| formula | symmetry | case | functional | remark | result |
|---|---|---|---|---|---|
| 2H-aluminum nitride | - | pair made of Zr incorporated on the Al sublattice and Zn incorporated on the Al sublattice (Zr_Al–Zn_Al), charge -1, spin 1/2, about Cs symmetry, nucleus: Al with 4 N at 1.84 to 1.90 Å, 3.26 Å from the atom with the most spin, mean of 2 alike | DD-PBE0 on HSE06 geometries | - | N↑ − N↓ in the atom's Voronoi cell 0.007 electrons |
| Cl-covered Ge(001)-2×1 | - | reaction PH3(g) + Cl* → PH2* + HCl(g) (exchange with a surface group; the two bonds swap partners) at a surface Sn atom next to Ge, 2.56 nm² cell | transition-state theory on ωB97M-V//r2SCAN+rVV10 with a CCSD(T) cluster correction | not checked against measurements | base-10 logarithm of the per-site rate (s⁻¹, per free site) of barrier crossing from the gas at 1 Torr and 300 °C -3.3; base-10 logarithm of the per-site rate (s⁻¹, per free site) of barrier crossing from the gas at 1 Torr and 400 °C -2.5; base-10 logarithm of the per-site rate (s⁻¹, per free site) of barrier crossing from the gas at 1 Torr and 500 °C -1.9 |
| aqueous cleavage of the Si-O bond of Si-OH at a bridgehead of the cage Si(OSiH2O)3SiH (a cluster model of SiO2) by H3PO4 | - | 1 M etchant, 3 more waters treated explicitly, associative channel | LC-ωPBE-D3(BJ)/SMD//B3LYP-D4 | this method missed its lab check | overall free-energy barrier ΔG‡ (25 °C, largest climb from the reactants or any earlier minimum) 62.6 kJ/mol; log10 of the Eyring rate constant per bond (s⁻¹) at 25 °C and 1 M etchant 1.8 |
| amorphous indium zinc oxide with an atomic In:Zn ratio of 1:3 | - | O atom (bonded to 1 In and 3 Zn; to 3 Zn without the defect; 2.47 Å from the defect) at interstitial H (charge -1; as a hydroxyl; nearest metals In at 2.6 Å, Zn at 2.7 Å, In at 2.7 Å, Zn at 2.9 Å and Zn at 2.9 Å) | r²SCAN | such values missed their lab check; a learned potential made the glass; it may ionize in a larger cell; metals trap two of the electrons, and in HSE06 such forms are almost never as stable as charge +1; includes a lasting rearrangement of the glass | nuclear quadrupole coupling constant C_Q of ¹⁷O -2.40 MHz; quadrupole asymmetry parameter η 0.85 |
| a-InGaZnO4 with 6.9 surface OH sites per nm² | - | band of the bend of OH bonded to In and Zr (the higher in wavenumber of 2 such; one mode per cell) at the reacting site before the step O-ZrCl3* + H2O → O-ZrCl2(OH)* + HCl (earlier: ZrCl4 binds at O-H and loses Cl as HCl), lateral cell size 1.2 nm² | r2SCAN+rVV10 | not checked against measurements; one small patch, and a learned potential made the glass; other bonds also changed, which the equation doesn't show | IR intensity per cell from the dynamic dipole normal to the surface 16 km/mol |
| 2-atom W cluster on the clean buckled-dimer Si(100)-p(2×2) surface | - | most stable structure located, not reacted with the substrate | HSE06+D3(BJ)//r2SCAN+rVV10 | the same calculation in r2SCAN+rVV10 missed its lab check; may include a change of the surface itself; rests on an intact structure that is metastable against reacting with the surface | Eb/n relative to isolated gas-phase atoms (positive = bound) 5.89 eV |
| hydroxylated α-Al2O3 (0001) facet with bridge-bonded OH at a surface concentration of 15.3/nm² | - | adsorbed product of the step O-H* + Al(OiPr)3 → O-Al(OiPr)2* + iPrOH, θ = 0.73 nm⁻² | r2SCAN on r2SCAN+rVV10 geometries | the product may have lower forms | vacuum level with the adsorbate relative to that of the adsorbate-free surface 0.44 eV |
| S_O near the a-HfO2/monolayer WS2 interface | - | 6.0 Å from interface 1 in a-HfO2, coordinated by 3 Hf | HSE06+D3(BJ) | one site in one model; one charge is only metastable; this method missed its lab check; includes rebonding | Franck–Condon level for the +1 → 0 charge change, measured up from the VBM of monolayer WS2 1.17 eV; ionic relaxation energy in charge state 0 after a vertical transition from charge state +1 1.18 eV; ΔQ (+1/0) 5.6 amu^½ Å |
| glassy Ga2O3 | - | Ga atom (bonded to 5 O; 3.24 Å from the defect) at an O vacancy holding two H (charge +2; as one H on metal and a hydroxyl; the missing O was bonded to 3 Ga; nearest metals Ga at 1.8 Å, Ga at 1.9 Å, Ga at 2.3 Å, Ga at 3.0 Å and Ga at 3.7 Å) | HSE06 on r2SCAN geometries | such values missed their lab check; a learned potential made the glass | C_Q(⁷¹Ga) 8.2 MHz |
| cubic nickel monoaluminide | Pm-3m | complex of substitutional Ru_Ni with off-centre O_Ni, CsCl structure type, 108-site cell, separated by 4.34 Å (4.96 Å between the unrelaxed lattice sites), 1 common host neighbour(s), O with 4 Al and 1 Ni neighbours | r²SCAN | - | minimum O-Al distance 1.94 angstrom; displacement of O from the ideal lattice site 1.19 angstrom |
| bare monoclinic HfO2(001) | - | ordered monolayer of the thiol C6HF5S (R-SH → RS* + H*, R = pentafluorophenyl, H* on a surface anion), 2.53 molecules per nm², 2 per cell | r2SCAN+rVV10 on rev-vdW-DF2 geometries | not checked against measurements; the surface may rebuild to a lower form; includes a rearrangement of the surface | energy change per molecule on reaction of the gas with the uncoated surface (negative if energy is released) -2.29 eV |
| substitutional K on the Ru site in amorphous Ru80P20 | - | average over sites | RPBE on r2SCAN geometries | not checked against measurements; a learned potential made the glass; only 1 site gave a value; sites were chosen for an easy hop of the host's atom | defect-pair binding energy with a neighbouring V_Ru (positive: attractive, negative: repulsive) 1.10 eV |